At the r2SCAN-D4//ωB97X-D3(BJ) level, the gas-phase dissociative ionization e⁻ + Bi(OMe)2 → Bi(OMe)⁺ + OCH3 + 2 e⁻ (remark: not checked against measurements) shows a thermochemical threshold energy at 0 K of 9.71 eV.

According to r2SCAN with semicore states, an O atom (bonded to 2 In, 1 Ga and 1 Zn at 1.91 to 2.25 Å) in In-Ga-Zn oxide (amorphous, 2:1:2 metal atomic ratio) (melt-quench model no. 3, without defects) (remark: such values missed their lab check; a learned potential made the glass) has a quadrupole coupling C_Q of ¹⁷O of 1.91 MHz.

According to DLPNO-CCSD(T)/CBS//B3LYP-D4 plus ωB97M-V/SMD solvation, the reaction of NH3 with Si(OH)(NHSiH3)3 in water to give SiH3(NH2) and Si(OH)(NH2)(NHSiH3)2 (undissociated solutes at 1 mol L⁻¹ in pure water, no explicit solvent molecules) (remark: checked against only a few measurements) has a Gibbs energy of reaction at 25 °C of 10.9 kJ/mol.

At the r2SCAN+rVV10 level, AlCl3/α-cristobalite SiO2(101) with 4.9 Si–H nm⁻² (adsorbed as the whole molecule, 0.61 per square nanometre) (remark: not checked against measurements; counts from the monomer, though the vapour can be largely dimers) shows an adsorption energy (negative if bound) of -0.96 eV.

At the r2SCAN level, the complex formed by a H interstitial and a Hf dopant on a Zr site in monoclinic ZrO2 (charge +1, C1 symmetry, local vibrational mode: the 2nd highest of 2, a bend or wag of H across its bond to O) shows a harmonic wavenumber of 937 cm-1 and a harmonic wavenumber (¹⁸O in place of ¹⁶O at an O 0.98 Å from the defect's H) of 934 cm-1.

At the r2SCAN level, an O atom (bonded to 2 In and 2 Zn; 2.66 Å from the defect) at interstitial H (charge -1; as a hydroxyl; nearest metals Zn at 2.6 Å, In at 2.7 Å, In at 2.7 Å, In at 2.7 Å and In at 2.9 Å) in InGaZnO4 (amorphous, quench rate = 270 K/ps) (remark: such values missed their lab check; a learned potential made the glass; it may ionize in a larger cell; metals trap two of the electrons, and in HSE06 such forms are almost never as stable as charge +1) shows a quadrupole coupling C_Q of ¹⁷O of -0.95 MHz and a field-gradient asymmetry η of 0.63.

At the r2SCAN+rVV10 level, benzotriazole adsorbed on Co(0001), with a full layer of H in fcc hollows (coverage 1.19 per nm², intact) (remark: not checked against measurements) shows an adsorption energy (negative if bound) of -0.75 eV.

At the RPBE-D3//r2SCAN+rVV10 level, NO adsorbate on Si(111) with a complete Si–CH3 termination layer (adsorbed as the whole molecule, 0.87 per square nanometre) (remark: not checked against measurements; the gap nearly closes, so it's sensitive to the cell and method; at best metastable, as a reacted form is lower in r2SCAN+rVV10) shows an adsorption energy (negative if bound) of -0.10 eV.

According to scalar-relativistic CCSD(T), a free pair of neutral potassium and bromine atoms (vs. Ecm, classical scattering on the repulsive part of V(r), lowest state found) (remark: not checked against measurements) has a momentum-transfer cross section (at 100 eV) of 4.26 Å², a momentum-transfer cross section (at 300 eV) of 2.45 Å² and a momentum-transfer cross section (at 1000 eV) of 1.17 Å².

At the HSE06 level, Ge on As's site in zinc-blende GaAs (F-43m) (in its lowest form at each charge) shows a relaxation volume (charge -1, Fermi level at the valence band top) of 1.8 Å³, a relaxation volume (charge -1, Fermi level at the conduction band bottom) of -17.0 Å³, a slope of the formation energy with tensile biaxial strain in the (001) plane (charge -1, Fermi level at the valence band top) of -9 meV/% and a slope of the formation energy with tensile strain under uniaxial stress along [110] (charge -1, Fermi level at the valence band top) of -4 meV/%.

At the LAK ΔSCF on r2SCAN geometries level, a Zn atom (with a share of the trapped electrons; neighbours O at 1.89, 1.98 and 2.27 Å; nearest metal Ga at 2.33 Å; 1.76 Å from the defect) at an O vacancy holding one H (charge -1; as H on metal; the missing O was bonded to 2 In and 1 Zn; nearest metals Ga at 1.1 Å, Zn at 1.8 Å, Zn at 2.0 Å, In at 3.3 Å and Zn at 3.4 Å) in In-Ga-Zn oxide (amorphous, 3:1:1 metal atomic ratio) (remark: not checked against measurements; a learned potential made the glass; it may ionize in a larger cell; metals trap two of the electrons, and in HSE06 such forms are almost never as stable as charge +1; without the cell's charged background, about 0.2 eV higher per unit of positive charge) shows a core-level Zn 2p binding-energy shift (relative to its element's mean in the defect-free film) of -0.16 eV.

According to ωB97X-D3(BJ), the abstraction transition state of AlCl3(g) + H(g) → AlCl2(g) + HCl(g) (via the spin-doublet route) has a Al-Cl distance (breaking bond) of 2.51 Å, a Al-Cl Mayer bond order (breaking bond) of 0.49, a H-Cl distance (forming bond) of 1.39 Å and a H-Cl Mayer bond order (forming bond) of 0.68.

According to r2SCAN, the chlorine-on-oxygen substitutional defect in amorphous indium-gallium-zinc oxide (In:Ga:Zn molar ratio of 4:2:3) (per-site values, averaged) (remark: a learned potential made the glass; not checked against measurements) has a reaction energy of filling the O vacancy (negative if favourable) (from ½Cl2, charge 0 when empty and +1 when filled, Fermi level at the conduction band minimum) of -2.00 eV and a reaction energy of filling the O vacancy (negative if favourable) (from ½Cl2, charge +2 when empty and +1 when filled, Fermi level at the conduction band minimum) of -1.37 eV.

At the harmonic transition-state theory on rev-vdW-DF2 level, surface decomposition of SiCl3I* to SiCl3* + I* on the Si termination of Mo3Si(110) (remark: this method missed its lab check on barriers; an adsorbed state has a lower form, perhaps behind a barrier; DFT didn't follow the whole path) shows a log10 of the forward rate constant in s⁻¹ (200 °C) of 11.5, a log10 of the forward rate constant in s⁻¹ (300 °C) of 11.7 and a log10 of the forward rate constant in s⁻¹ (400 °C) of 11.8.

According to B2GP-PLYP-D3(BJ)//ωB97X-D3(BJ), the gas-phase electron-impact dissociative ionization WHCl2 + e⁻ → H⁺ + WCl2 + 2e⁻ (remark: not checked against measurements; a ground state's spin is unsure) has a thermochemical threshold energy at 0 K of 16.52 eV.

According to r2SCAN, the nitrogen-on-oxygen substitutional defect in amorphous indium-gallium-zinc oxide (In:Ga:Zn molar ratio of 1:1:2) (former O site (originally Zn/Zn/In/Ga neighbors at 1.94/2.00/2.12/2.14 Å), EF at CB edge, vs. 1/2 N2 and 1/2 O2) (remark: a learned potential made the glass; not checked against measurements, and a related check on crystals missed; one site in one model) has a formation energy (charge +1) of 5.82 eV and a formation energy (charge -1) of 3.66 eV.

According to LDA on r2SCAN geometries, the γ-line for a rigid shift of 1/2[1-10] on the (111) plane of magnesium oxide MgO (Fm-3m, cubic) (remark: not checked against measurements) has a unstable stacking fault energy (relaxed only along the normal) of 2533 mJ/m².

According to r2SCAN, an fcc Cu bicrystal with substitutional Sb at its Σ5 (210)[001] symmetric tilt boundary (one Sb atom per 0.14 nm² of GB area, tension normal to the GB at 0 K, lateral lattice parameters fixed, 30-site bicrystal, minimum width 3.6 Å, GB spacing 12 Å) (remark: not checked against measurements; usually a few % past an instability) has an ideal tensile strength (the highest normal stress) of 13.7 GPa.

At the PBE0-D3(BJ)//ωB97X-D3(BJ) level, the gas-phase dissociation CuCp(NCMe) → CuCp + MeCN (NCMe: acetonitrile) (remark: not checked against measurements) shows a bond dissociation energy at 0 K of 1.57 eV.

According to r2SCAN, the Σ81 (778)[1-10] symmetric tilt grain boundary in bcc Mo has a shortest Mo-Mo distance of 2.39 Å.

According to ωB97M(2)//PBE0-D3(BJ), the gas-phase reaction Ru(Me-amd)2(CO)2 → Ru(Me-amd)(CH3)(CO)2 + CH3NCNCH3 (Me-amd: N,N'-dimethylacetamidinate) (remark: not checked against measurements) has a reaction enthalpy at 298 K of 216.2 kJ/mol.

According to r2SCAN+rVV10, Sc-V co-doped m-ZrO2 (P21/c), 6.25 cat% Sc and 6.25 cat% V (unstressed, disorder represented by a single Zr28Sc2V2O64 quasirandom cell) has a mean Bader charge of Sc of 2.12 e, a mean Bader charge of Zr of 2.68 e, a mean Bader charge of V of 2.36 e and a mean Bader charge of O of -1.31 e.

According to PBE0-D4//rev-vdW-DF2, the sublimation Rh2(C8H10F3N2)4(s) → Rh2(C8H10F3N2)4(g) (C8H10F3N2 has SMILES CC(C)(C)c1cc(C(F)(F)F)[n-]n1) (molecular crystal, space group I41/a, 2 formula units per primitive cell, an ordered model of a disordered crystal) (remark: the same calculation in rev-vdW-DF2 missed its lab check on differences between like compounds) has a static sublimation energy (no vibrations) of 154.7 kJ/mol, a sublimation enthalpy at 298 K (estimated as the static energy minus 2RT) of 149.8 kJ/mol and a D4 dispersion part of the static sublimation energy of 177.0 kJ/mol.

According to r2SCAN on HSE06 geometries, a H interstitial in 4H-SiC (P6_3mc, hexagonal) (4H polytype, charge 0, spin 1/2, about C3v symmetry, nucleus: Si with 4 C at 1.88 to 1.89 Å, 2.48 Å from the atom with the most spin, mean of 3 alike) (remark: this charge is never the stable one) has a net spin on the atom (in its Voronoi cell) of 0.004 electrons.